Crystal; Symmetry; System; Theory; Result
W2C; P-31m; Mo substituting for W, 1 in 18; LDA; D(E) averaged from about 0.4 eV below to about 0.4 eV above E_F 0.561 states/eV per atom
Fe₇Ir; P4/mmm; Ir-site In (In(Ir)), 1 out of 4; r²SCAN+rVV10; "D(E) averaged from about 0.4 eV below to about 0.4 eV above E_F 0.608 states/eV per atom; spin polarization P close to the Fermi level -41.13 %; total spin magnetic moment of the cell 77.23 μ_B; maximum local spin moment 2.903 μ_B"
LaYP2; P4/mmm; Ba substituting for Y, 1 in 8; r2SCAN; D(E) averaged from about 0.4 eV below to about 0.4 eV above E_F 0.339 states/eV per atom
YPd₅Sn; P4/mmm; -; r²SCAN+D3(BJ); D(E) averaged from about 0.4 eV below to about 0.4 eV above E_F 0.195 states/eV per atom
Ba₂IrAgC; P4/mmm; neutral C vacancy (V(C)), 30-atom supercell; PBEsol; D(E) averaged from about 0.4 eV below to about 0.4 eV above E_F 0.542 states/eV per atom
scandium monogermanide (ScGe); P2₁/m; -; r2SCAN; "D(E) averaged from about 0.4 eV below to about 0.4 eV above E_F 0.473 states/eV per atom; Voigt–Reuss–Hill shear modulus 64.04 GPa; Hill-averaged Young's modulus 157.5 GPa; Poisson's ratio (Voigt–Reuss–Hill average) 0.230; speed of sound (longitudinal, polycrystalline) 5.970 km/s; transverse sound velocity v_t of the polycrystalline aggregate 3.536 km/s"
SnSi₃C₂Ge₂; Pm; -; GFN1-xTB (tight binding); D(E) averaged from about 0.4 eV below to about 0.4 eV above E_F 0.088 states/eV per atom
V₄W₅; I4/mmm; neutral antisite W on the vanadium sublattice (W(V)), 27-atom supercell; LDA; D(E) averaged from about 0.4 eV below to about 0.4 eV above E_F 0.721 states/eV per atom